Y2MgCo2 (C2/c) by DFT (r2SCAN) => EFG V_zz (Y) -4.59 ×10²¹ V/m², (V_xx − V_yy)/V_zz at the Y site 0.68, EFG V_zz (Mg) 0.91 ×10²¹ V/m², (V_xx − V_yy)/V_zz at the Mg site 0.94, size of the Mg NMR quadrupolar coupling C_Q 4.39 MHz, position of the highest-frequency peak in the magnesium NQR spectrum 1.17 MHz